DFT results

CrAu₇Bi [C2/m] by r2SCAN meta-GGA → E_f -0.03 eV per atom
ZnBeSe₂ [Pna2₁] by r2SCAN meta-GGA → E_f -0.88 eV per atom
Co₂PtS₃ [I4/mmm] by r2SCAN+rVV10 → E_f -0.29 eV per atom
Co₂NiAl₂ [I4mm] by GGA-PBEsol → E_f -0.42 eV per atom
NaSiB₃ [R3̄m] by r2SCAN meta-GGA → E_f -0.15 eV per atom
Li₃Sc₄Cr₃O₆(CO₃)₆ [P1̄] by r2SCAN meta-GGA → E_f -2.36 eV per atom
Ru3Rh [P63/mmc] by GGA-PBEsol → E_f 0.07 eV per atom
Y₆Fe₂Ga [Immm] by r2SCAN meta-GGA → E_f -0.12 eV per atom
RuB₃ [P2₁/m] by r2SCAN meta-GGA → E_f -0.18 eV per atom
AlSiTe₃ [P3̄1m] by SCAN → E_f -0.29 eV per atom
Zn₃MnVN₄ [P4̄2₁m] by r2SCAN meta-GGA → E_f -0.44 eV per atom
In₂CrTe₆ [P1̄] by r2SCAN+rVV10 → E_f -0.32 eV per atom